Calculated properties

1. thermal ALD of Cu on Cu(111) from Cu(P(CH3)3)Cp, then (CH3)2NNH2, doses: 10 Pa for 2 s then 100 Pa for 10 s, with 5 s purges: a mean-field microkinetic model on optB88-vdW//rev-vdW-DF2 (worse than guessing on published processes) (remark: this model missed its lab check; the precursor already loosens a ligand as it lands; the model has no sink for the precursor's carbon, so any that stays limits growth; no growth of Cu; that may be false, as this functional puts deposition too far uphill) net areal density of Cu atoms added per cycle at 100 °C 0.00 atoms/nm², net areal density of Cu atoms added per cycle at 200 °C 0.00 atoms/nm²